First-principles data

r2SCAN+rVV10 predicts that the yttrium aluminum carbide YAlC (Cmcm, no. 63) has a mean interband ε2 from 800 to 2500 nm of 15. r²SCAN predicts that TaNb14W intermetallic (Cmmm, no. 65) has a mean Bader basin volume (Ta) of 18.6 Å³, a mean Bader basin volume (Nb) of 17.6 Å³ and a mean Bader basin volume (W) of 21.4 Å³. r2SCAN shifted to the HSE06 gap predicts that PbFCl-type LaOCl has a refractive index at 589 nm (across c) of 2.00 and a refractive index at 589 nm (along c) of 1.97. r²SCAN predicts that MgAu2Al intermetallic (P63/mmc, no. 194) has a permittivity at 633 nm (ε1) of -3.0 and a permittivity at 633 nm (ε2) of 21. HSE06 predicts that CsMgPO4·6H2O (P63mc, no. 186) has a calculated least direct gap of 6.81 eV and a calculated band gap with spin-orbit coupling of 6.81 eV. HSE06 gives TlNiAtO6 (P312, no. 149) a calculated gap of one spin of 0.53 eV. r²SCAN predicts that Sc2MnAl3 intermetallic (R-3m, no. 166) (remark: metallic, and in good metals electrons carry most of the heat) has a bulk over shear modulus of 1.19, a longitudinal sound speed of 7.36 km/s, a transverse sound speed of 4.63 km/s, a mean sound speed of 5.10 km/s, a Debye temperature of 582 K and a minimum lattice thermal conductivity of 1.4 W/(m K). r²SCAN gives Fe3TeO8 (P2, no. 3) a Curie Weiss temperature of -634 K and a magnon bandwidth of 98 meV. r²SCAN gives ZrVCu intermetallic (Amm2, no. 38) a mean Bader basin volume (Zr) of 16.1 Å³, a mean Bader basin volume (V) of 15.3 Å³ and a mean Bader basin volume (Cu) of 16.8 Å³. r2SCAN shifted to the HSE06 gap predicts that NaCaNbO4 (Cmcm) has a refractive index at 589 nm (along a) of 1.80, a refractive index at 589 nm (along b) of 1.86 and a refractive index at 589 nm (along c) of 1.83. r²SCAN predicts that the tantalum vanadium boride TaV2B4 (Immm, no. 71) has an energy of formation of -0.85 eV per atom. r²SCAN predicts that the lanthanum iron carbide LaFeC2 (Cc, no. 9) has an electrons per atom (filled shells, C 2p) of 3.2 and a band centre from the Fermi level (filled shells, C 2p) of -4.74 eV. r²SCAN gives the titanium niobium arsenide Ti2NbAs2 (P4/mbm, no. 127) a reflectance (450 nm) of 46 %, a reflectance (550 nm) of 50 %, a reflectance (633 nm) of 52 % and a reflectance (650 nm) of 52 %. r²SCAN gives the calcium yttrium hafnium oxide CaY2HfO6 (R3, no. 146) an elastic constant (C11) of 267 GPa, an elastic constant (C12) of 131 GPa, an elastic constant (C13) of 86.1 GPa, an elastic constant (C33) of 181 GPa, an elastic constant (C44) of 66.3 GPa and an elastic constant (C14) of 8.5 GPa. r²SCAN predicts that BaBiO2I (Cmcm, no. 63) has a field gradient Vzz (Ba) of -4.59 ×10²¹ V/m², a field gradient's asymmetry (Ba) of 0.99, a quadrupole coupling size (Ba) of 26.2 MHz, a highest NQR line (Ba) of 15.1 MHz, a field gradient Vzz (Bi) of -31.5 ×10²¹ V/m² and a field gradient's asymmetry (Bi) of 0.49. r²SCAN predicts that Mg3Ag2 intermetallic (I4/mmm, no. 139) has a volume of 18.8 Å³ per atom.